First-principles data

beta-Ga2O3 (space group C2/m), Li on Ga's site next to a vacancy of O, charge 0, on the O site with 3 Ga at 1.84 to 1.94 Å and the Ga site with 4 O at 1.84 to 1.87 Å by r²SCAN (remark: such values missed their lab check, which had only other elements) → initial-state Ga 2p core-level binding energy shift relative to the pristine crystal, averaged over 2 atoms at 3.0 Å from the defect center (lower value of 2 inequivalent site types at that distance) -0.40 eV, initial-state Ga 2p core-level binding energy shift relative to the pristine crystal, averaged over 2 atoms at 3.0 Å from the defect center (higher value of 2 inequivalent site types at that distance) 0.72 eV
SiO<sub>2</sub> film on (11-20)-oriented 4H-SiC, O atom (bonded to 1 H at 1.00 Å, 1 C at 1.49 Å and 1 Si at 1.90 Å; bonded to the added H; 0.6 Å into the amorphous SiO2 from the interface) at an O vacancy with added H (charge +1; 0.7 Å into the amorphous SiO2 from the interface) in a stack by PBEsol ΔSCF on HSE06 geometries (remark: atoms' shifts narrowly missed their lab check; one small model of the interface; the passivant doesn't stay bonded at the defect) → XPS binding-energy shift of O 1s from the same atom's defect-free value 2.80 eV, initial-state term of ΔE<sub>B</sub>(O 1s) relative to the same atom in the defect-free model 2.76 eV, core-hole screening contribution to the O 1s shift with respect to the same atom in the absence of the defect 0.04 eV
AlN, pair made of carbon substituting for nitrogen and sulfur substituting for nitrogen, charge +1, spin 1/2, about Cs symmetry, nucleus: Al with 3 N at 1.88 to 1.90 Å and 1 C at 1.94 Å, 1.94 Å from the atom with the most spin, mean of 2 alike by DD-PBE0 on HSE06 geometries (remark: the isotropic part lacks core polarization) → a<sub>iso</sub>(²⁷Al) -26.9 MHz, axial part b of the aluminum-27 hyperfine interaction (A∥ = A<sub>iso</sub> + 2b) 0.43 MHz
clean Cu(111), band of the rock of CH3 bonded to Si (the 3rd highest in wavenumber of 3 such; one mode per cell) at the reacting site after the step SiMe3(NMe2) → SiMe3* + NMe2*, 0.9 nm² surface cell by GGA-PBEsol (remark: not checked against measurements; the product may have lower forms) → infrared band strength per cell for out-of-plane polarisation 0.0 km/mol